Simulation summary

We ran PBE on the P(Se) defect (next to 2 Sc and 2 Zr) in Sc2ZrAs2Se2 (Pmmm, #47) (1-in-8 replacement) and found that its substitution energy is 0.98 eV.
When Ge substituting for Si in HgSiN2 (R3m) (1 in 7) is calculated with PBE+D3 (remark: doubtful: it includes the strain energy of another functional's geometry), the substitution energy is 1.72 eV.
We ran PBEsol on the Ge(Al) defect (site 4 of 4) in InAl2Sb3 (P1, #1) (1-in-8 replacement) (remark: doubtful: it includes the strain energy of another functional's geometry) and found that its substitution energy is 0.95 eV.
When the Sn(Bi) defect in a sheet of BiSbS3 (1-in-4 replacement) is calculated with LAK (remark: doubtful: it includes the strain energy of another functional's geometry), the substitution energy is 0.47 eV.
We ran AM05 on the Cu(Ni) defect in layered perovskite K2NiF4 (1-in-4 replacement) (remark: doubtful: it includes the strain energy of another functional's geometry) and found that its substitution energy is 0.53 eV.
We ran r2SCAN on the Co(Fe) defect in FeCu4Al5 (P4/mmm, #123) (1-in-4 replacement) and found that its substitution energy is -0.57 eV.
When C substituting for N in WC-type NbN (P-6m2) (under -0.5% of biaxial strain in the (0001) plane, 1 in 27) is calculated with PW91 (remark: doubtful: it includes the strain energy of another functional's geometry), the substitution energy is 2.07 eV.
We ran PBE on the Cl(S) defect (site 2 of 6) in TaMo3S6Se2 (Pm, #6) (1-in-12 replacement) (remark: doubtful: it includes the strain energy of another functional's geometry) and found that its substitution energy is -0.44 eV.
We ran PBE on the Mg(Li) defect (site 2 of 5) in Li5CuCl6 (P3m1, #156) (1-in-15 replacement) and found that its substitution energy is 2.72 eV.
We ran PET-OMat-S (machine-learned potential) on the As(Si) defect (next to 1 Mo, 5 Pt and 2 Si) in MoPt2Si3 (Pmc21, #26) (1-in-12 replacement) and found that its substitution energy is 1.00 eV.
When the Mg(Ga) defect (site 2 of 5) in ordered GaP0.8As0.2 (Cm, #8) (1-in-15 replacement) is calculated with PET-MAD-S 1.6+D3(BJ) (machine-learned potential), the substitution energy is 0.28 eV.
When the W(Nb) defect in Li2TaNbO6 (R-3, #148) (1-in-4 replacement) is calculated with PBEsol (remark: doubtful), the substitution energy is 2.44 eV.
We ran r2SCAN on the Fe(Ir) defect in ThIr3B2 (P6/mmm, #191) (1-in-18 replacement) and found that its substitution energy is 1.26 eV.
When the F(S) defect (next to 3 Mo) in TiMoS2Se2 (P3m1, #156) (1-in-8 replacement) is calculated with rVV10, the substitution energy is -0.54 eV.
When the Se(Sb) defect (site 3 of 4) in Al3AsSb2 (P3m1, #156) (1-in-12 replacement) is calculated with PBE+D3(BJ) (remark: doubtful: it includes the strain energy of another functional's geometry), the substitution energy is -0.29 eV.
We ran PET-OMAD-S+D3(BJ) (machine-learned potential) on As substituting for S in CdZnSeS (I212121) (1 in 8) and found that its substitution energy is 2.29 eV.
We ran PBEsol on the K(Ba) defect in trigonal BaSi2 (P-3m1, #164) (1-in-9 replacement) and found that its substitution energy is 1.52 eV.
We ran PET-OMat-S (machine-learned potential) on the B(N) defect in Hf2Mo2CN (Cmmm, #65) (1-in-4 replacement) and found that its substitution energy is 2.35 eV.
When the P(As) defect in chalcopyrite ZnGeAs2 (I-42d, #122) (1-in-16 replacement) is calculated with PBE (remark: doubtful), the substitution energy is -0.09 eV.
We ran r2SCAN on Cl substituting for S (site 2 of 2) in Zn2SSe (R3m) (1 in 8) and found that its substitution energy is 1.85 eV.
We ran rev-vdW-DF2 on the Bi(Te) defect in WHfSe2Te2 (P-6m2, #187) (1-in-8 replacement) (remark: doubtful: it includes the strain energy of another functional's geometry) and found that its substitution energy is 1.19 eV.
We ran r2SCAN on the Pb(Li) defect in half-Heusler LiZnP (1-in-16 replacement) (remark: doubtful: it includes the strain energy of another functional's geometry) and found that its substitution energy is 5.37 eV.
When Sb substituting for W in WMoSe2Te2 (P3m1) (1 in 4) is calculated with PBE (remark: doubtful: it includes the strain energy of another functional's geometry), the substitution energy is 3.43 eV.
When Sn substituting for Sb (4-fold site) in B2AlAsSb2 (P3m1) (1 in 8) is calculated with MACE-MPA-0 (machine-learned potential), the substitution energy is 0.36 eV.
We ran MACE-MPA-0 (machine-learned potential) on the Cu(Mg) defect in antifluorite Mg2Si (1-in-32 replacement) and found that its substitution energy is 0.58 eV.
When the Sr(Ba) defect in BaAu5 (P6/mmm, #191) (1-in-6 replacement) is calculated with r2SCAN, the substitution energy is 0.06 eV.
When the Te(Sb) defect (next to 1 Ga and 3 In) in InGa2AsSb2 (P3m1, #156) (1-in-8 replacement) is calculated with BLYP (remark: doubtful: it includes the strain energy of another functional's geometry), the substitution energy is -0.46 eV.
When the Nb(Zr) defect in ZrO2 (P42/nmc, #137) (1-in-8 replacement) is calculated with PET-OMat-S (machine-learned potential), the substitution energy is 3.39 eV.
When the Si(Al) defect in G-phase MnAl12 (1-in-24 replacement) is calculated with r2SCAN, the substitution energy is 0.39 eV.
We ran r2SCAN on the In(Si) defect (site 1 of 2) in TiNiSi2 (Pmm2, #25) (1-in-16 replacement) and found that its substitution energy is 0.97 eV.
When the Pd(Cu) defect in fcc Cu (1-in-27 replacement) is calculated with SevenNet-0 (machine-learned potential), the substitution energy is -0.34 eV.
When the Hf(Sn) defect in Ba2SnTiO6 (Fm-3m, #225) (1-in-4 replacement) is calculated with LAK (remark: doubtful: it includes the strain energy of another functional's geometry), the substitution energy is -6.09 eV.